First-principles data

HSE06-D3(BJ)//r²SCAN+rVV10 gives the reaction O-Co(iPr-amd)* + HCOOH → O-Co(O2CH)* + HiPr-amd (co-reactant's ligand exchange; following O-H* + Co(iPr-amd)2 → O-Co(iPr-amd)* + HiPr-amd; the grafted Co is bonded to one O and one OH of the surface; iPr-amd = N,N'-diisopropylacetamidinato) on hydroxylated (101) surface of α-cristobalite SiO2, 4.9 OH nm⁻², all single silanols (slab model with a 1.63 nm² lateral cell) (remark: not checked against measurements; the reference surface isn't in its lowest form; the reference surface relaxed to a lower form) an adsorption energy of the reactant before it reacts (negative values mean binding) of -0.71 eV, a reaction energy after desorption of the gaseous product, relative to the separated reactants of 0.30 eV, a reaction energy at the most stable site found, from separated reactants to separated products of 0.06 eV, an E(adsorbed products) − E(separated reactants), before desorption of -1.36 eV and an E_des (product) of 1.65 eV.